Calculated properties

ordered Sn$_{0.5}$Ge$_{0.5}$Te (space group Cm) was studied in PBEsol, where its lattice constant a equals 7.528 angstrom, its unit-cell parameter b equals 4.300 angstrom, its cell length c equals 7.484 angstrom, its mass density equals 6.485 g/cm^3, its mean nearest-neighbour distance equals 2.919 angstrom and its lattice angle β of the conventional cell equals 109.3 degrees.
Within PBEsol, Ag3Cu3Al2 (space group R-3m) is found to have a lattice constant a of 4.303 angstrom, a cell length c of 21.19 angstrom, a mass density of 8.330 g/cm^3, a mean nearest-neighbour distance of 2.575 angstrom, a minimum first-shell distance around Cu of 2.527 angstrom and a distance from copper to the furthest atom in its first coordination sphere of 3.194 angstrom.
GaBP$_{2}$ (space group P-4m2) (-2% biaxial strain in the (001) plane) was studied in PBEsol, where its lattice constant a equals 3.403 angstrom, its cell length c equals 5.199 angstrom, its mass density equals 3.930 g/cm^3, its mean nearest-neighbour distance equals 2.082 angstrom, its minimum first-shell distance around B equals 2.016 angstrom and its distance from boron to the furthest atom in its first coordination sphere equals 2.016 angstrom.
Within PBE+U, NiB$_{2}$O$_{4}$F (space group P3$_{2}$) is found to have a lattice constant a of 6.783 angstrom and a cell length c of 6.093 angstrom.